First-principles data

| Formula | System | Functional | Remark | log10(r_net / s⁻¹) per site at 150 °C, competing reactions neglected | log10(r_net / s⁻¹) per site at 250 °C, competing reactions neglected | log10(r_net / s⁻¹) per site at 350 °C, competing reactions neglected |
|---|---|---|---|---|---|---|
| clean (110) surface of tungsten | reaction [C4H9S]* + SiH3(NiPr2) → NiPr2* + [C4H9S]SiH3 (SiH3(NiPr2) = (diisopropylamino)silane) at a full inhibitor layer of butanethiol (bound by BuSH → C4H9S* + ½ H2; 6.1 per nm²), in-plane cell area 1.48 nm², pressure of the gas 10 Pa | transition-state theory on rev-vdW-DF2//r2SCAN+rVV10 | not checked against measurements; from a constrained structure, not a true saddle; the final products' energy is unknown; with estimated vibrations | -92.4 | -75.0 | -63.2 |
| amorphous HfO2 surface with an OH density of 6.7 nm⁻² | reaction O-[C6H12BO2]* + Hf(NMe2)4 → O-Hf(NMe2)3* + [C6H12BO2]NMe2 (Hf(NMe2)4 = tetrakis(dimethylamido)hafnium) at a full inhibitor layer of pinacolborane (bound by HBpin + H* → BC6H12O2* + H2; 3.3 per nm²), in-plane cell area 1.19 nm², pressure of the gas 10 Pa | transition-state theory on ωB97M-V//r2SCAN+rVV10 | not checked against measurements; from a constrained structure, not a true saddle; one patch of a glass that a learned potential made; the final products' energy is unknown; with estimated vibrations | -74.8 | -62.0 | -53.3 |
| Mo(110) + (2×1)-O(3-fold hollow) at θ = 1/2 | reaction [C4H9S]* + Ru(tmm)(CO)3 → [C4H9S]Ru(tmm)(CO)2* + CO (Ru(tmm)(CO)3 = tricarbonyl(trimethylenemethane)ruthenium) at a full inhibitor layer of butanethiol (bound by BuSH → C4H9S* + ½ H2; 5.0 per nm²), less one molecule per cell,, in-plane cell area 1.82 nm², pressure of the gas 10 Pa | transition-state theory on r2SCAN+rVV10 | not checked against measurements; a higher saddle may lie on the way; an unconfirmed saddle; the reference layer relaxed to a lower form; with estimated vibrations | -22.7 | -18.6 | -15.8 |
| amorphous SiO2 surface with an OH density of 4.1 nm⁻² | reaction O-[C3H9Si]* + Ir(MeCp)(chd) → O-Ir(chd)* + [C3H9Si]MeCp (Ir(MeCp)(chd) = (1,3-cyclohexadiene)(methylcyclopentadienyl)iridium) at a full inhibitor layer of (dimethylamino)trimethylsilane (bound by SiMe3(NMe2) + H* → SiC3H9* + C2H7N; 2.8 per nm²), in-plane cell area 1.45 nm², pressure of the gas 10 Pa | transition-state theory on rev-vdW-DF2//r2SCAN+rVV10 | not checked against measurements; from a constrained structure, not a true saddle; one patch of a glass that a learned potential made; the final products' energy is unknown; the slab has a lower form; with estimated vibrations | -49.2 | -40.1 | -33.9 |